First-principles data

chalcopyrite cadmium germanium arsenide (-3% [110] uniaxial strain) was studied in MACE-MPA-0+D3(BJ) (machine-learned potential), where its strain energy E_s equals 4.149 meV per atom and its σ_uniaxial (tensile > 0) equals -1.751 GPa.

InGa5P5Sb (P3m1) (+2.4% biaxial strain in the (0001) plane) was studied in r2SCAN, where its strain energy E_s equals 13.29 meV per atom and its ⟨σ_∥⟩ (tension positive) equals 3.761 GPa.

wurtzite BeO (P63mc) (+6.75% shear strain between [1-100] and [11-20]) was studied in PET-MAD-S 1.6 (machine-learned potential), where its strain energy E_s equals 15.87 meV per atom and its shearing stress (τ) equals 10.99 GPa.

rhombohedral cadmium zinc selenide CdZn4Se5 (R3m) (-2.25% biaxial strain parallel to (0001), zero out-of-plane strain) was studied in vdW-DF2, where its strain energy E_s equals 10.24 meV per atom and its ⟨σ_∥⟩ (tension positive) equals -2.720 GPa.

orthorhombic FeSeS (Pmn21) ([010], [001] shear strain component = +1.5%) was studied in PBEsol, where its strain energy E_s equals 1.453 meV per atom and its shearing stress (τ) equals 2.162 GPa.

Within r2SCAN, enargite-type copper thiophosphate (+1.6% biaxial strain parallel to (001), zero out-of-plane strain) is found to have a strain energy E_s of 5.322 meV per atom and a ⟨σ_∥⟩ (tension positive) of 2.985 GPa.

Within r2SCAN, tetragonal BeCN2 (I-4m2) (-1% [001] uniaxial strain) is found to have a strain energy E_s of 1.259 meV per atom and a σ_uniaxial (tensile > 0) of -4.055 GPa.

Within r2SCAN, tetragonal AlBN2 (P-4m2) ([100], [001] shear strain component = +2.25%) is found to have a strain energy E_s of 2.890 meV per atom and a shearing stress (τ) of 5.095 GPa.

Within PBEsol, tetragonal intermetallic HfAg5 (P4/mmm) (+1% (001) biaxial strain) (remark: doubtful) is found to have a strain energy E_s of 1.111 meV per atom.

Within PET-OMat-S (machine-learned potential), kesterite Ag2ZnSnTe4 (+1.5% (001) biaxial strain) is found to have a strain energy E_s of 1.881 meV per atom and a ⟨σ_∥⟩ (tension positive) of 0.592 GPa.

monoclinic Cs4Ca2Te3S (Cm) ([001], [010] shear strain component = +3%) was studied in PET-OMat-S (machine-learned potential), where its strain energy E_s equals 0.290 meV per atom and its shearing stress (τ) equals 0.096 GPa.

Within r2SCAN+rVV10, gallium antimonide (+2.4% biaxial strain parallel to (111), zero out-of-plane strain) is found to have a strain energy E_s of 13.17 meV per atom and a ⟨σ_∥⟩ (tension positive) of 2.890 GPa.